DFT results

Ba4Ti2O7(O2) (space group P4/nmm); r2SCAN+rVV10; formation energy: -3.14 eV atom⁻¹
NiRh3 (space group Pmmn); DFT (r2SCAN); formation energy: 0.04 eV atom⁻¹